compound & case & functional & remark & ¹⁷O quadrupolar coupling constant C_Q [MHz] & asymmetry parameter η of the electric field gradient tensor \\
\hline
a-InGaZnO (In:Ga:Zn = 2:1:1) & O atom (bonded to 2 In and 1 Ga; 3.75 Å from the defect) at an O vacancy holding two H (charge +2; as one H on metal and a hydroxyl; the missing O was bonded to 1 In, 1 Ga and 2 Zn; nearest metals In at 1.8 Å, Zn at 2.0 Å, Zn at 2.2 Å, Ga at 2.4 Å and Zn at 3.6 Å) & r2SCAN & such values missed their lab check; a learned potential made the glass & 5.77 & 0.53 \\